Simulation summary

Task: estimate the r²SCAN result for Cs2Au3Tl (Pmma).
Answer: sunlight absorbed by an opaque piece 52 %, daylight through a 10 nm film 30 %, width of hyperbolic range 0.00 eV and mean interband ε2 from 800 to 2500 nm 16